First-principles data

optB88-vdW gives Bi substituting for Nb in NbVO5 [Pnma] (1 in 4) (remark: doubtful: it includes the strain energy of another functional's geometry) a ΔE_sub of 8.80 eV. AM05 predicts that an Au_Ge center (site 1 of 2) in Ge-III (on 1 of 48 sublattice sites) (remark: doubtful: it includes the strain energy of another functional's geometry) has a ΔE_sub of 1.07 eV. HSE06 hybrid DFT predicts that a C_P center (site 1 of 6) in ordered In0.5Al0.5P [Pm] (on 1 of 12 sublattice sites) (remark: doubtful: it includes the strain energy of another functional's geometry) has a ΔE_sub of 3.65 eV. PET-OMat-S (machine-learned potential) gives a Na_Al center in CaTi2O4-type MgAl2O4 (on 1 of 12 sublattice sites) a ΔE_sub of 7.66 eV. rVV10 gives a P_S center (next to 3 Ca and 3 Sb) in Ca3Sb2S4Te2 [R-3m] (on 1 of 16 sublattice sites) a ΔE_sub of 2.16 eV. SOGGA predicts that a Sn_Cu center (site 2 of 2) in enargite (Cu3AsS4) (on 1 of 12 sublattice sites) (remark: doubtful: it includes the strain energy of another functional's geometry) has a ΔE_sub of 0.92 eV. r2SCAN meta-GGA predicts that a Pb_Bi center (6-fold site) in pilsenite (Bi4Te3) (on 1 of 16 sublattice sites) has a ΔE_sub of -0.49 eV. HSE06 hybrid DFT gives C substituting for N in Ga3AlN3P [R3m] (1 in 12) (remark: doubtful: it includes the strain energy of another functional's geometry) a ΔE_sub of 3.02 eV. vdW-DF3-opt1 gives a Ga_Cu center in Ca2CuO3 [Immm] (on 1 of 5 sublattice sites) (remark: doubtful: it includes the strain energy of another functional's geometry) a ΔE_sub of -0.88 eV. r2SCAN+SOC gives a Br_S center in Bi3Te2S [P-3m1] (on 1 of 6 sublattice sites) (remark: doubtful: it includes the strain energy of another functional's geometry) a ΔE_sub of -0.68 eV. HSE06 hybrid DFT gives Si substituting for Ga in NbPt9Ga2 [P4/mmm] (1 in 4) a ΔE_sub of 0.32 eV. r2SCAN meta-GGA gives an Ag_Ir center in Mg2IrAl3 [R-3m] (on 1 of 8 sublattice sites) a ΔE_sub of 2.27 eV. rVV10 predicts that a Ti_Ge center in Bi2Ge3O9 [P63/m] (on 1 of 6 sublattice sites) has a ΔE_sub of -4.19 eV. HSE06 hybrid DFT predicts that a Cu_Hf center (13-fold site) in Hf3Te2 [I4/mmm] (on 1 of 15 sublattice sites) (remark: doubtful: it includes the strain energy of another functional's geometry) has a ΔE_sub of 1.56 eV. r2SCAN+rVV10 gives a Cu_Cd center in Cd2MnSbO6 [C2/m] (on 1 of 8 sublattice sites) (remark: not the ground state) a ΔE_sub of 2.25 eV. r2SCAN meta-GGA predicts that a Zn_Ge center (4-fold site) in Sc2Ni4GaGe3 [P-4m2] (on 1 of 12 sublattice sites) has a ΔE_sub of 0.60 eV. r2SCAN+SOC predicts that a Sn_V center in V3Cr4 [R-3] (on 1 of 12 sublattice sites) (remark: doubtful: it includes the strain energy of another functional's geometry) has a ΔE_sub of 1.42 eV. TM predicts that a Li_Sn center in rock salt SnSe [Fm-3m] (on 1 of 16 sublattice sites) (remark: doubtful: it includes the strain energy of another functional's geometry) has a ΔE_sub of -1.21 eV. optB88-vdW gives an Au_Ag center in chalcopyrite AgGaS2 (on 1 of 8 sublattice sites) (remark: doubtful: it includes the strain energy of another functional's geometry) a ΔE_sub of 0.77 eV. GGA-PBEsol predicts that Ca substituting for Ba (10-fold site) in Ba2GeBi2 [C2/m] (1 in 12) has a ΔE_sub of 0.72 eV. GGA-PBEsol predicts that Zn substituting for Pd (next to 11 Ag and 1 Pd) in Pd3Ag13 [Amm2] (1 in 6) has a ΔE_sub of 0.01 eV. HSE06 hybrid DFT predicts that a Bi_Sn center in Sn2GeTe4 [P-1] (on 1 of 10 sublattice sites) has a ΔE_sub of 0.04 eV. optPBE-vdW predicts that Br substituting for P in MoP [P3m1] (1 in 18) (remark: doubtful: it includes the strain energy of another functional's geometry) has a ΔE_sub of 3.47 eV. HSE06 hybrid DFT predicts that a Gd_Ba center in cubic perovskite BaNbO3 [Pm-3m] (on 1 of 8 sublattice sites) (remark: doubtful: it includes the strain energy of another functional's geometry) has a ΔE_sub of 1.46 eV. HSE06 hybrid DFT predicts that an As_Nb center in NbO [Pm-3m] (on 1 of 12 sublattice sites) has a ΔE_sub of 2.86 eV. r2SCAN meta-GGA gives a Hg_Zn center in Zr3Pt2PdZn3 [P31m] (on 1 of 9 sublattice sites) a ΔE_sub of 0.48 eV. HSE06 hybrid DFT predicts that a Pb_Zr center (next to 6 C) in Zr8In2C3N3 [P-3m1] (on 1 of 24 sublattice sites) has a ΔE_sub of 8.24 eV. PET-MAD-S 1.6 (machine-learned potential) gives a Ga_Al center in CoNiCuAl [F-43m] (on 1 of 8 sublattice sites) a ΔE_sub of 0.43 eV. DFT-LDA predicts that Ga substituting for Cd (site 3 of 3) in MgCd3Zn4O8 [Pm] (1 in 6) (remark: doubtful: it includes the strain energy of another functional's geometry) has a ΔE_sub of -2.08 eV. PET-OMat-S (machine-learned potential) gives Sb substituting for Si (site 5 of 6) in Sn2Ge2Si3 [P1] (1 in 12) a ΔE_sub of 0.48 eV. r2SCAN+SOC predicts that a Sb_Ge center (site 2 of 4) in SnSi2Ge3 [P-4m2] (on 1 of 12 sublattice sites) has a ΔE_sub of 0.98 eV. BEEF-vdW predicts that a Sn_Se center in 1T-VSe2 (on 1 of 18 sublattice sites) (remark: doubtful: it includes the strain energy of another functional's geometry) has a ΔE_sub of 0.98 eV.